Q: What does rev-vdW-DF2 give for Ge5C3 [Cm, no. 8]?
A: The density of states within about 0.2 eV of the Fermi level is 0.120 states/eV per atom.

Q: What does GGA-PBE give for N_i^0 in Co3In2S2 [R-3m, no. 166] (28-atom cell, from the pure elements) (remark: doubtful: it includes the strain energy of another functional's geometry)?
A: The formation energy is 1.21 eV.

Q: What does SevenNet-l3i5 (machine-learned potential) give for HfNbCN [P3m1, no. 156]?
A: The bulk modulus is 295 GPa.

Q: What does PBE+D3(BJ) give for barite-type KO4Cl (001) (3.6 Å film)?
A: The theoretical band gap is 5.53 eV.
In the lab, bulk KO4Cl (Pnma) shows a band gap of 6.0 eV (approximate value).

Task: estimate the GGA-PBE result for ordered Si0.5Ge0.5 (100) [Imm2, no. 44] (3.9 Å film, hydrogen-capped).
Answer: theoretical smallest direct gap 2.174 eV

Q: What does GGA-PBEsol give for a neutral C vacancy (4-fold site) in PbSi4C5 [I-4] (30-atom cell) (remark: doubtful: the moment doesn't fit the electron count, so bands are partly filled on this k-mesh)?
A: The net spin moment of the cell is 1.25 μB and the largest spin moment on one atom is 0.074 μB.

Task: estimate the LDA result for BiSbAsPO8 [Pm, no. 6] (remark: doubtful: it includes the strain energy of another functional's geometry).
Answer: energy of mixing from BiSbAs2O8 and BiSbP2O8 in the Pm structure 9.244 meV/atom

Task: estimate the r²SCAN result for Co_Mo^0 in TaMoCo3Ni3 [Amm2, no. 38] (32-atom cell).
Answer: density of states within about 0.4 eV of the Fermi level 0.681 states/eV per atom, spin polarisation near the Fermi level -23.08 %, net spin moment of the cell 11.46 μB and largest spin moment on one atom 2.079 μB

Q: What does PBE+D3(BJ) give for a sheet of MgCdCl4 [C2/m] (1 layer)?
A: The cleavage energy is 0.19 J/m2.

Q: What does GGA-PBEsol give for the (0001) surface of rhombohedral Sb [R-3m] (3.7 Å film)?
A: The surface energy is 0.27 J/m2.

Q: What does GGA-PBE give for hcp Tc (0001) (4.4 Å film)?
A: The surface energy is 2.24 J/m2.

Q: What does PBE+D3(BJ) give for a freestanding sheet of Hf2VS6 [C2/m, no. 12] (1 layer)?
A: The formation energy is -1.30 eV/atom.

Q: What does WC give for the (11-20) surface of CuYOS [R3m] (11.4 Å film)?
A: The theoretical smallest direct gap is 1.517 eV.

Q: What does RPBE give for a freestanding sheet of MoTe2?
A: The ionization potential is 4.77 eV.

Task: estimate the PBE+D3(BJ) result for ordered TiNCl0.5Br0.5 [Pmm2, no. 25].
Answer: theoretical band gap 0.58 eV

Q: What does GGA-PBEsol give for HfTa3C4 [P-43m, no. 215]?
A: The density of states within about 0.4 eV of the Fermi level is 0.333 states/eV per atom, the shear modulus (Hill average) is 80.94 GPa, the Young's modulus (Hill average) is 216.4 GPa, the highest zone-centre vibration of the computed cell is 757.0 cm⁻¹ and the energy of mixing from HfC and TaC in the F-43m structure is -24.89 meV/atom.

Task: estimate the TPSS result for InAlN2 [P3m1].
Answer: volume 13.1 Å³/atom

Task: estimate the LDA result for MnNiP (010) [Pnma, no. 62] (3.4 Å film).
Answer: density of states within about 0.2 eV of the Fermi level 0.951 states/eV per atom, spin polarisation near the Fermi level -41.92 % and largest spin moment on one atom 2.680 μB

Q: What does revTPSS give for V_Sn^0 (next to 3 Ge and 1 Si) in ordered Sn0.2Si0.1Ge0.7 [Cm, no. 8] (30-atom cell, from the pure elements) (remark: doubtful: it includes the strain energy of another functional's geometry)?
A: The formation energy is 2.28 eV.

Q: What does LDA give for a freestanding sheet of ordered CuSe0.5Te0.5 [Pmm2, no. 25] (1 layer) (remark: doubtful)?
A: The density of states within about 0.2 eV of the Fermi level is 0.364 states/eV per atom.

Task: estimate the MEAM (force field) result for L12 Fe3Ni (111) (4.0 Å film).
Answer: surface energy 1.98 J/m2

Q: What does MS2 give for 1T-HfS2 [P-3m1, no. 164]?
A: The theoretical smallest direct gap is 2.019 eV.

Q: What does LDA give for a freestanding sheet of TiSnSSe3 [Pm, no. 6] (3 layers)?
A: The density of states within about 0.2 eV of the Fermi level is 0.232 states/eV per atom.

Q: What does vdW-DF-cx give for CoAuSi2 [Pmn2_1, no. 31] (remark: doubtful: it includes the strain energy of another functional's geometry)?
A: The formation energy is -0.13 eV/atom.

Task: estimate the r²SCAN+rVV10 result for a freestanding sheet of ordered InSe0.5S0.5 (under -1.2% of biaxial strain in its plane) (remark: doubtful).
Answer: ionization potential 6.56 eV

Q: What does PET-OMat-S (machine-learned potential) give for N_i^0 in YGa2N3 [P3m1, no. 156] (24-atom cell, from the pure elements)?
A: The formation energy is 1.99 eV.

Q: What does HSE06@PBE give for ordered Na0.5Li0.5NbO3 [R3, no. 146]?
A: The theoretical widest gap near the Fermi level is 5.079 eV and the theoretical gap between filled and empty levels is 5.079 eV.

Q: What does SevenNet-0 (machine-learned potential) give for ordered In0.5Al0.5ScO3 [R3, no. 146]?
A: The bulk modulus is 173 GPa.

Q: What does r²SCAN give for Ga substituting for Si (site 5 of 5) in Si5C3Ge2 [Cm] (10% Ga)?
A: The density of states within about 0.4 eV of the Fermi level is 0.107 states/eV per atom.

Q: What does LDA give for Te_Bi (next to 1 Al and 3 In) in InAlPBi [Pm, no. 6] (1 in 8)?
A: The theoretical gap between filled and empty levels is 0.000 eV.

Task: estimate the GGA-PBE result for ZnSnO3 [C2/m, no. 12].
Answer: formation energy -1.49 eV/atom

Q: What does PBE0@PBE give for a freestanding sheet of PbSnO2 [P4/nmm, no. 129] (2 layers)?
A: The electron affinity is 3.08 eV.